First-principles data

Calculations on an O atom (bonded to 4 Zn; 3.41 Å from the defect) at an O vacancy (charge 0; the missing O was bonded to 2 Ga and 1 Zn; nearest metals In at 2.1 Å, Zn at 2.1 Å, Ga at 2.2 Å, Ga at 2.9 Å and In at 3.2 Å) in amorphous InGaZnO4 with r²SCAN (remark: such values missed their lab check; a learned potential made the glass) yield a ¹⁷O QCC (C_Q) of 1.85 MHz and an EFG asymmetry parameter η of 0.33.